Computed values

At the r2SCAN+rVV10 level, a W atom (in F4W; bonded to 4 F, and to 3 O of the surface) of the adsorbed product of the step WF5* → WF4* + F* (earlier: WF6 dissociates at its bond to F) on bare (0001) surface of α-Al2O3 (adsorption density 0.73 nm⁻²) (remark: the product may have lower forms) shows a smallest bonded W–F distance of 1.84 angstrom, a d_max(W–F) of 2.13 angstrom, a shortest W–O_surf bond distance of 1.73 angstrom, a maximum W–O bond distance to the substrate of 2.08 angstrom and a height above the topmost non-hydrogen atom of the adsorbate-free surface of 1.4 angstrom.